Crystal	System	Method	Remark	Activation barrier (from the adsorbed state) [eV]	Transition-state energy (relative to the separated reactants) [eV]	Reverse barrier (from the adsorbed products) [eV]	Overall barrier (largest rise from any state to a later one, desorption included) [eV]
amorphous SiO₂ surface bearing 4.1 OH per square nanometer	etch step (*O)Si(OH)3 + H2O(g) + H2O(g) → *OH + H2O(g) + Si(OH)4(g) (H2O breaking the last Si-O back bond, with a second H2O as the proton's relay; once the site has reacted with 2 H2O), Si center with Si-O distances of 1.62, 1.63, 1.63 and 1.63 Å before reaction, 1.63 Å bond cleaved, 1.45 nm² simulation cell	HSE06-D3(BJ)//r2SCAN+rVV10 with a CCSD(T) cluster correction	r2SCAN+rVV10 missed its lab check on barriers; one patch of a glass that a learned potential made; one site of one small amorphous model; the saddle may be that of another motion; the surface is metastable, as it has a lower form	1.83	0.55	1.33	2.11